Calculated properties

* LaIn3Bi2 (001) surface [C2/c, monoclinic], 18.4 Å film: r2SCAN meta-GGA density of states within about 0.2 eV of the Fermi level 0.387 states/eV per atom
* LaIrAl3 (100) surface [I4mm, tetragonal], 6.4 Å film: vdW-DF-C09 density of states within about 0.2 eV of the Fermi level 0.701 states/eV per atom
* VWSn [I4/mmm], (110) surface, 8.9 Å film: r2SCAN meta-GGA density of states within about 0.2 eV of the Fermi level 0.676 states/eV per atom, spin polarisation near the Fermi level -15.87 %, largest spin moment on one atom 1.465 μB
* Ta5NbW6 [Immm], (001) surface, 6.8 Å film: DFT-LDA density of states within about 0.2 eV of the Fermi level 0.918 states/eV per atom
* In2Te [Cmcm]: DFT-LDA density of states within about 0.2 eV of the Fermi level 0.424 states/eV per atom
* LaYIrGa (010) surface [Amm2, orthorhombic], 8.3 Å film: r2SCAN meta-GGA density of states within about 0.2 eV of the Fermi level 0.858 states/eV per atom
* AuSn2Bi (11-20) surface [R3m, rhombohedral], 6.4 Å film: WC (remark: doubtful) density of states within about 0.2 eV of the Fermi level 0.470 states/eV per atom
* Pd6CuZn2 (100) surface [Fmmm, orthorhombic], 6.0 Å film: HSEsol density of states within about 0.2 eV of the Fermi level 0.239 states/eV per atom
* VMo (110) surface [Fd-3m, cubic], 10.8 Å film: mBEEF density of states within about 0.2 eV of the Fermi level 0.975 states/eV per atom
* Ti2Au3 (100) surface [P4/nmm, tetragonal], 6.7 Å film: DFT (PBEsol) density of states within about 0.2 eV of the Fermi level 1.070 states/eV per atom, spin polarisation near the Fermi level 28.81 %, largest spin moment on one atom 1.021 μB
* Fe5AlSi4 (101) surface [P4/mmm, tetragonal], 10.8 Å film: DFT-LDA density of states within about 0.2 eV of the Fermi level 0.544 states/eV per atom, spin polarisation near the Fermi level -11.75 %, largest spin moment on one atom 2.280 μB
* TiPdGe [P-6m2]: r²SCAN+rVV10 density of states within about 0.2 eV of the Fermi level 0.455 states/eV per atom, mean Fermi velocity 4.036 10⁵ m/s